Simulation summary

amorphous SiO<sub>2</sub> with 4.1 OH/nm², reaction [C2H5O]* + MoF6 → F* + [C2H5O]MoF5 at a full inhibitor layer of ethanol (bound by EtOH + OH* → C2H5O* + H2O; 3.4 per nm²), 1.45 nm² periodic slab, gas held at 10 Pa
functional: transition-state theory on optB88-vdW//r²SCAN+rVV10
remark: not checked against measurements; one patch of a glass that a learned potential made; the slab has a lower form; with estimated vibrations
log10 of the net rate per site in s⁻¹, ignoring competing reactions (250 °C): -4.8
log10 of the net rate per site in s⁻¹, ignoring competing reactions (400 °C): -3.8
log10 of the net rate per site in s⁻¹, ignoring competing reactions (550 °C): -3.1

bare ruthenium(0001), reaction Ru(tmm)(CO)3 → Ru(tmm)(CO)2* + CO* (Ru(tmm)(CO)3 = tricarbonyl(trimethylenemethane)ruthenium) at a full inhibitor layer of ethanol (bound by EtOH → C2H5O* + ½ H2; 5.7 per nm²), 1.57 nm² periodic slab, gas held at 10 Pa
functional: transition-state theory on optB88-vdW//r²SCAN+rVV10
remark: not checked against measurements; from a constrained structure, not a true saddle; the inhibitors move aside, over an unknown barrier; the top may be a constrained point on the way into the layer; with estimated vibrations
log10 of the net rate per site in s⁻¹, ignoring competing reactions (150 °C): -19.8
log10 of the net rate per site in s⁻¹, ignoring competing reactions (250 °C): -16.2
log10 of the net rate per site in s⁻¹, ignoring competing reactions (350 °C): -13.7

amorphous Al2O3 with 7.2 OH per nm², reaction [C4H10O3P]* + Mo(CO)6 → [C4H10O3P]Mo(CO)5* + CO at a full inhibitor layer of butylphosphonic acid (bound by BuPO3H2 + OH* → PC4H10O3* + H2O; 5.4 per nm²), 1.11 nm² cell, gas at 10 Pa
functional: transition-state theory on r²SCAN+rVV10
remark: not checked against measurements; a higher saddle may lie on the way; from a constrained structure, not a true saddle; one patch of a glass that a learned potential made; the constraint may raise the top; the reference layer relaxed to a lower form; the slab has a lower form; with estimated vibrations
log10 of the net rate per site in s⁻¹, ignoring competing reactions (150 °C): -23.0
log10 of the net rate per site in s⁻¹, ignoring competing reactions (250 °C): -18.7
log10 of the net rate per site in s⁻¹, ignoring competing reactions (350 °C): -15.7